r2SCAN+rVV10 run on (10-11) BaNiO3-type barium zirconium selenide surface, terminated by half a layer of Se, with Zr beneath and, on the other side, terminated by half a layer of Se, with BaSe beneath finished: mean surface energy = 0.53 J/m², mean tensile surface stress averaged over directions = 0.7 N/m
r2SCAN run on (10-11) LaTaGe3 surface (P63/mmc), Ge-terminated, with La beneath and, on the other side, terminated by 2 Ge, with Ta beneath finished: mean surface energy = 1.25 J/m², mean tensile surface stress averaged over directions = 1.2 N/m
r2SCAN+rVV10 run on (001) Hg2CdSe3 surface (Cc), terminated by half a layer of Hg2Cd, with 3 Se beneath finished: mean surface energy = 0.73 J/m², mean tensile surface stress averaged over directions = 0.7 N/m
r2SCAN run on Sc5ZrNi4 (P4/mmm), (100) surface, ending in ZrNi4 over 5 Sc and, on the other side, ending in 5 Sc over ZrNi4 finished: mean surface energy = 1.84 J/m², mean tensile surface stress averaged over directions = 0.9 N/m
r2SCAN run on Ba2YCu2CoO7 (Pmmm), (011) surface, ending in O over CuO and, on the other side, ending in CuO over Ba finished: mean surface energy = 1.08 J/m², mean tensile surface stress averaged over directions = 1.6 N/m
r2SCAN run on (011) Ag3Sn surface (Imm2), Ag-terminated, with Ag and Sn beneath and, on the other side, Ag-terminated, with Sn beneath finished: mean surface energy = 0.76 J/m², mean tensile surface stress averaged over directions = 0.9 N/m
r2SCAN run on (0001) Ti2Ge surface (P-62m), Ti3Ge2-terminated, with Ti3Ge beneath and, on the other side, Ti3Ge-terminated, with Ti3Ge2 beneath finished: mean surface energy = 2.04 J/m², mean tensile surface stress averaged over directions = 1.5 N/m
r2SCAN run on (10-10) BaSn3O4 surface (P-62c), Sn-terminated, with 2 O beneath and, on the other side, Sn-terminated, with BaO beneath finished: mean surface energy = 0.39 J/m², mean tensile surface stress averaged over directions = 0.1 N/m